DFT results

At the r²SCAN level, Sr3HfV2O9 (P-3m1) shows a ΔHf of -3.2 eV atom⁻¹.
At the GGA-PBEsol level, Mo3O3N (P63/m) shows a net magnetization of 0.0 μB/atom.
At the r2SCAN+rVV10 level, NaSbSe2 (C2/c) shows a K0 of 27 GPa.
At the r²SCAN level, Pt2SiS2 (Pbcn) shows a ΔHf of -0.5 eV atom⁻¹.
According to r²SCAN, elpasolite FeNaK2F6 has a ΔHf of -3.0 eV atom⁻¹.
According to r²SCAN, TaTi2O3 (P-6) has a net magnetization of 0.0 μB/atom.
At the r²SCAN level, AlHF2 (C2/c) shows a ΔHf of -2.6 eV atom⁻¹.
At the Boltzmann equation in PET-MAD, on a structure that the potential relaxed and DFT didn't level, InCs3As2 (P21/c) (temperature: 300) shows an average phonon broadening relative to mode frequency at 300 K from the BTE with a machine-learning force field of 10.90 %.